Calculated properties

Formula, Space group, System, Method, Remark, Result, experiment
CsK2TeH, "P4/mmm, #123", -, PBE+D3(BJ), -, cell volume per atom 34.0 A^3/atom, -
Li3NbTe4, P-43m, -, DFT-PBEsol, -, compression modulus 8 GPa, -
Mg5Ge, "R32, #155", "Zn incorporated on the Mg sublattice (next to 3 Ge and 9 Mg), on 1 of 20 sublattice sites", DFT-PBE, doubtful, DOS within ~0.4 eV of EF 0.450 states/eV per atom, -
4H-Ag, P63/mmc, "(0001) surface, 7.2 Å film", RPBE, -, surface energy 0.53 J m-2, "Ag (Fm-3m): mean surface energy = 1.1 J/m² (solid-vapour, at the melting point)"
Zn3CdTe4, "P-43m, #215", -, DFT-PBEsol, -, ρ_calc 5.814 g/cc; average nearest-neighbor distance ⟨dNN⟩ 2.653 angstrom; lattice parameter a 6.161 angstrom; mean separation ⟨d⟩ between cadmium and its 4 closest neighbors 2.768 angstrom; mean separation ⟨d⟩ between zinc and its 4 closest neighbors 2.636 angstrom, -
Sc4AlGaN6, "Cm, #8", -, DFT-r2SCAN, doubtful: it includes the strain energy of another functional's geometry, ΔE_mix vs. C2/m Sc5GaN6 and C2/m Al5GaN6 48.29 meV per atom, -
TaNbC2 (11-20), "P-6m2, #187", 7.5 Å thick, DFT (LDA), -, work function φ 4.10 eV, -
Co2PtNiAl4 (110), "P4/mmm, #123", 6.0 Å thick, PET-OMat-S (machine-learned potential), -, surface energy 1.73 J m-2, -